Simulation summary

[r2SCAN, against HSE06's band edges] ZnIn4P4S in R3m, interstitial Ga: depth ΔE of the deepest defect level from the closer of Ec and Ev = 0.27 eV
[DFT-r2SCAN] Ac5Ir2O12 in C2/m: volume = 16.8 A^3/atom
[r2SCAN+rVV10] Bi14CrO24 in P1: magnetic moment = 0.00 μ_B/atom
[DFT-r2SCAN] Ti8MnCu3 in P4/mmm, (106) surface plane: specific surface energy = 1.99 J m⁻²
[DFT-r2SCAN] Rh2AlGe2 in P-3m1, (11-20) surface plane: specific surface energy = 1.21 J m⁻²
[DFT-r2SCAN] Zr5TiN6 in Cmcm, (011) surface: specific surface energy = 2.00 J m⁻²
[RPBE] Ca2Ni12Si7 in P-6: Ead of H using RPBE = -0.38 eV, E_ads of CH3 (RPBE) = 0.28 eV, RPBE ΔΔE_ads (H − CH3) = -0.66 eV
[r2SCAN+rVV10] GeSeCl2 in Pnna: volume = 28.6 A^3/atom
[DFT-r2SCAN] ZnSiBi2 in I-42d: volume = 30.6 A^3/atom
[DFT-r2SCAN] Ba2Sc2O5 in Ima2: volumetric mass density = 5.03 g/cm^3, E_compound − E_competing phases = 33 meV per atom, cohesive energy (E_coh) = 6.33 eV/atom
[DFT-PBEsol] ScCo3Al2 in P-3m1: mean energy for a set of vacant lattice sites = 1.28 eV
[G₀W₀@r2SCAN (with r2SCAN's spin-orbit coupling added)] Mg6Se5S in C2/m: calculated direct QP gap (G₀W₀+SOC) = 3.78 eV, calculated G₀W₀+SOC gap difference Eg(direct) − Eg(fundamental) = 0.24 eV
[DFT-r2SCAN] ScZrN2 in P4/mmm: area fraction of {001} facets in the Wulff shape = 32.5 %
[G₀W₀@r2SCAN (with r2SCAN's spin-orbit coupling added)] ScSbS3 in Pnma: calculated G₀W₀+SOC gap difference Eg(direct) − Eg(fundamental) = 0.10 eV
[derived from HSE06, and from the study of doping limits (r2SCAN, against HSE06's band edges)] BaZn2O3 in Cmc21: separation of the n-type and p-type Fermi-level pinning energies = 2.85 eV
[r2SCAN+rVV10] ordered Hg0.5Zn0.5Te in P-4m2: magnetic moment = 0.00 μ_B/atom
[r2SCAN+rVV10] CuAlSnS4 in P4122, (110) surface plane: specific surface energy = 0.67 J m⁻²
[DFT-r2SCAN] Rh6AgGa5 in Cmmm: calculated band gap = 0.00 eV
[DFT-HSE06] CuBe2GaS4 in I-4: calculated band gap = 3.36 eV
[DFT-r2SCAN] Y15Ge16VO56 in Cm (remark: the magnetic order is undecided): highest magnetic moment on any atom = 1.51 Bohr magnetons, magnetic polarization J = 0.02 T
[DFT-r2SCAN] Mg7In8MoF40 in P-1: modulus of rigidity = 36 GPa, E = 95 GPa
[DFT-HSE06] K2NiF4-type Ca2GeO4: calculated direct band gap = 5.61 eV, calculated band gap in the presence of spin-orbit coupling = 5.09 eV
[DFT-r2SCAN] Y2InGe2 in P4/mbm, (211) surface plane: workfunction = 3.87 eV
[DFT-r2SCAN] Heusler Co2TiSn in Fm-3m: modulus of rigidity = 92 GPa, E = 234 GPa